DFT results

Ti2MoCu (space group P4/mmm) by r2SCAN => formation energy from the elements -0.13 eV/atom
Hf2Ti2N3 (space group C2/m) by r2SCAN => formation energy from the elements -1.75 eV/atom
Tb2O2Se (space group P-3m1) by r2SCAN => formation energy from the elements -3.44 eV/atom
Hf4GaC3 (space group P63/mmc) by r2SCAN => formation energy from the elements -0.99 eV/atom
Si3As4 (space group I-42m) by r2SCAN+rVV10 => formation energy from the elements -0.06 eV/atom
Hf4NiBi2 (space group I4/mcm) by r2SCAN => formation energy from the elements -0.31 eV/atom
NaHg2In2 (space group I4/mmm) by r2SCAN => formation energy from the elements -0.13 eV/atom
orthorhombic LaVO3 by r2SCAN => formation energy from the elements -3.29 eV/atom
Ca4Cd3Pb (space group I4/mmm) by r2SCAN => formation energy from the elements -0.48 eV/atom
BaP2 (space group P21/c) by r2SCAN => formation energy from the elements -1.00 eV/atom
Ca2Cu2HfS5 (space group C2/m) by PBE0 => formation energy from the elements -1.55 eV/atom
Ge2Se3 (space group P-31m) by optB86b-vdW => formation energy from the elements -0.19 eV/atom
K2Sb4S7 (space group C2/c) by r2SCAN+rVV10 => formation energy from the elements -0.67 eV/atom
Y3C (space group Immm) by optB86b-vdW => formation energy from the elements -0.22 eV/atom
Mg2Te3O8 (space group C2/c) by r2SCAN => formation energy from the elements -1.74 eV/atom
Fe2CoAl (space group P4/nmm) by r2SCAN => formation energy from the elements -0.26 eV/atom